- cubic molybdenum (No. 229), Ta_Mo + C_i defect complex, 2.22 Å pair in a 108-site cell, 4 host atoms common to both first shells, C–Mo coordination number 5: DFT (r2SCAN) change in relaxation volume upon pair formation 0.0 Å^3, largest displacement among the host lattice atoms 0.37 Å, Bader charge on Ta 0.82 e, nearest Ta–Mo separation 2.77 Å, offset Δr(Ta) from the lattice site 0.05 Å, Bader charge on C -1.55 e